DFT results

Q: What does DFT (r2SCAN) give for K₂NaGaAs₂ in Ibam, No. 72?
A: The theoretical density is 3.25 g/cm^3 and the atomisation energy per atom is 2.54 eV atom⁻¹.
In experiments on it, the density is 3.25 g/cm³ (X-ray density).

Task: estimate the DFT (r2SCAN) result for MnTeO4 in Cm.
Answer: theoretical density 5.84 g/cm^3, energy relative to competing phases 130 meV/atom, atomisation energy per atom 4.23 eV atom⁻¹ and electronic DOS g(EF) 0.12 per eV per atom